First-principles data

compound & symmetry & system & method & remark & result & measured \\
\hline
TaWS$_4$ & - & isolated sheet, -1.5% uniaxial strain in its plane, at right angles to a shortest lattice vector & PBEsol & without LO-TO splitting & highest-frequency Γ mode without LO–TO splitting 398 cm-1 & - \\
dibismuth tetroxide (BiO$_2$) & P4$_2$/mnm & started as rutile & r2SCAN+rVV10 & - & DOS near E$_F$ (about ±0.4 eV) 0.342 states/eV per atom; energy difference ΔE with respect to the fluorite structure -56.30 meV per atom & - \\
Au3Bi3In2Sn & P3m1 & - & vdW-DF-cx & - & atomic volume 27 Å^3/atom & - \\
gallium monophosphide (GaP) & - & -1% uniaxial strain along [110] & PBE+D3 & - & calculated band gap 1.5 eV & unstrained GaP (zincblende, F-43m): band gap 2.25 eV (300 K) \\
ScBi2FeO6 & R3 & - & LDA+U & not the ground state & direction-averaged hole mass m$_h$ (harmonic mean) 1.546 m0; max. atomic spin moment m$_s$ 4.199 μ_B & - \\
Al4PAs3 & Amm2 & +5.4% shear strain between [001] and [010] & PBE & - & softest optical mode frequency at q = 0 (negative if unstable) 73.90 cm-1 & - \\
InAlO$_3$ & Pm-3m & - & PBE & - & B$_0$ 181 GPa & - \\
ordered Hf$_{0.5}$Zr$_{0.5}$O$_2$ & Cmmm & +3% biaxial strain in the (001) plane & PBEsol & - & calculated band gap 3.4 eV & - \\
In$_2$AlAs$_3$ & Cc & +1% biaxial strain in the (010) plane & PBEsol & - & atomic volume 27 Å^3/atom & - \\
ordered Zn$_{0.5}$Cd$_{0.5}$SnO$_3$ & R3 & - & SCAN & - & atomic volume 12 Å^3/atom & - \\
Pb2TiZrO6 & P4/mcc & - & r2SCAN & doubtful: it includes the strain energy of another functional's geometry & enthalpy of formation -2.6 eV atom⁻¹ & - \\
ordered Ge$_{0.25}$Si$_{0.75}$C & P3m1 & +1.5% uniaxial strain along [0001], other dimensions held & WC & - & calculated band gap 1.9 eV & - \\